r²SCAN+D3(BJ)+SOC run on S1 Se1 Te2 Zn4 (R3m, No. 160), substitutional Cl impurity at the Se site (site 2 of 2), 1 of 6 replaced (remark: doubtful: it includes the strain energy of another functional's geometry) finished: substitution energy = 1.36 eV
MACE-MPA-0 (machine-learned potential) run on Hf3Pt4Si4 (C2/m), Ge substituting for Si (next to 3 Hf and 6 Pt), 1 in 12 finished: substitution energy = 0.68 eV
optPBE-vdW run on La3Sn4Bi (I4/mcm), Ga substituting for Sn, 1 in 16 (remark: doubtful: it includes the strain energy of another functional's geometry) finished: substitution energy = -0.05 eV
r²SCAN+rVV10+SOC run on Cr3 Ir1 (Pm-3n, No. 223), substitutional Cd impurity at the Ir site, 1 of 8 replaced finished: substitution energy = 2.74 eV
DFT-PBEsol run on L21 MnRu2Ga, substitutional Pb impurity at the Ga site, 1 of 8 replaced (remark: not the ground state) finished: substitution energy = 2.49 eV
SCAN+rVV10 run on Ta2NbWC3 (R3m), Cr substituting for Nb, 1 in 4 (remark: doubtful: it includes the strain energy of another functional's geometry) finished: substitution energy = 1.86 eV
optB86b-vdW run on Ga3AlP2As2 (P-4m2), Be substituting for Al, 1 in 4 (remark: doubtful: it includes the strain energy of another functional's geometry) finished: substitution energy = 1.10 eV
r²SCAN+rVV10 run on Ga4 Pt1 Ru2 (I4/mmm, No. 139), substitutional Ni impurity at the Pt site, 1 of 4 replaced finished: substitution energy = 0.22 eV
SG4 run on Hf4 N8 Nb3 Ta1 (Pm, No. 6), substitutional W impurity at the Hf site (site 3 of 4), 1 of 8 replaced (remark: doubtful: it includes the strain energy of another functional's geometry) finished: substitution energy = 3.18 eV
r²SCAN+SOC run on Hf2 Mo1 Pt1 Si2 (Pmc21, No. 26), substitutional Ga impurity at the Si site (site 1 of 2), 1 of 8 replaced (remark: doubtful: it includes the strain energy of another functional's geometry) finished: substitution energy = 0.82 eV
r²SCAN+D3(BJ)-ATM run on Al4 Ga2 In1 N7 (R3m, No. 160), substitutional Se impurity at the N site (site 5 of 7), 1 of 21 replaced finished: substitution energy = 3.96 eV
DFT-r2SCAN run on YAg6Al4 (P-6m2), Au substituting for Ag (11-fold site), 1 in 18 finished: substitution energy = -0.76 eV
PET-OMat-S (machine-learned potential) run on beta-gallium(III) selenide, substitutional Cu impurity at the Ga site (site 2 of 2), 1 of 12 replaced finished: substitution energy = 1.88 eV
r²SCAN+SOC run on Ru1 W3 (Pm-3n, No. 223), substitutional Zr impurity at the W site, 1 of 24 replaced finished: substitution energy = -0.26 eV
DFT-HSE06 run on In1 Mg2 Ru1 (P63/mmc, No. 194), substitutional Cd impurity at the In site, 1 of 8 replaced finished: substitution energy = 0.68 eV
TM run on Sr2Ag4Zn3In (C222), Hg substituting for Zn (8-fold site), 1 in 9 (remark: doubtful: it includes the strain energy of another functional's geometry) finished: substitution energy = -0.38 eV
DFT-PBEsol run on I1 N2 Sr2 (C2/c, No. 15), substitutional O impurity at the N site, 1 of 12 replaced finished: substitution energy = -1.90 eV
DFT-PBEsol run on Cu2 Hf1 (I4/mmm, No. 139), substitutional Nb impurity at the Hf site, 1 of 9 replaced finished: substitution energy = 0.89 eV
DFT-r2SCAN run on Sc3MnS6 (R3), Pb substituting for Sc (site 1 of 3), 1 in 9 finished: substitution energy = 4.73 eV
PET-OMat-S (machine-learned potential) run on Ca1 Ga1 Ge1 Rh3 (P-6m2, No. 187), substitutional Cu impurity at the Ga site, 1 of 6 replaced finished: substitution energy = 1.66 eV
MACE-MPA-0 (machine-learned potential) run on RuO2 (ruthenium dioxide) (Pa-3, No. 205), substitutional P impurity at the O site, 1 of 32 replaced finished: substitution energy = 1.87 eV
DFT (LDA) run on Cr5 V3 (Im-3m, No. 229), substitutional Co impurity at the Cr site (next to 8 Cr), 1 of 20 replaced (remark: doubtful: it includes the strain energy of another functional's geometry) finished: substitution energy = 0.27 eV
DFT-HSE06 run on As1 Ba1 H1 Mg1 (P3m1, No. 156), substitutional Ge impurity at the As site, 1 of 9 replaced (remark: doubtful: it includes the strain energy of another functional's geometry) finished: substitution energy = 2.22 eV
DFT-PBEsol run on Ruddlesden-Popper Ba2ZrO4, substitutional Sr impurity at the Ba site, 1 of 10 replaced finished: substitution energy = 0.09 eV
MACE-MPA-0 (machine-learned potential) run on Au1 K1 S3 (C2/c, No. 15), substitutional Cs impurity at the K site, 1 of 6 replaced (remark: doubtful: it relaxed to a cell whose proportions differ from the given one's by over 8%) finished: substitution energy = -0.11 eV
DFT-PBEsol run on hexagonal tungsten carbide (P-6m2, No. 187), substitutional Cd impurity at the W site, 1 of 18 replaced finished: substitution energy = 6.06 eV
DFT-HSE06 run on Mo3Al2C (P4132), Cu substituting for Mo, 1 in 12 finished: substitution energy = 0.74 eV
r²SCAN+rVV10 run on WO3 (tungsten trioxide) (Pbcn, No. 60), substitutional Mg impurity at the W site, 1 of 8 replaced (remark: doubtful: it includes the strain energy of another functional's geometry) finished: substitution energy = 8.03 eV
DFT-PBEsol run on IrPd3As8 (R-3), Si substituting for As (next to 1 As and 3 Pd), 1 in 16 finished: substitution energy = 0.34 eV
r²SCAN+rVV10 run on V3Ni (Pm-3n), Cd substituting for Ni, 1 in 8 finished: substitution energy = 2.25 eV
DFT-HSE06 run on Sc2 Y1 (P-3m1, No. 164), substitutional Hf impurity at the Y site, 1 of 9 replaced (remark: doubtful: it includes the strain energy of another functional's geometry) finished: substitution energy = 0.13 eV
DFT-HSE06 run on Al2 La2 Pd1 (C2/m, No. 12), substitutional Ga impurity at the Al site (4-fold site), 1 of 12 replaced finished: substitution energy = -0.20 eV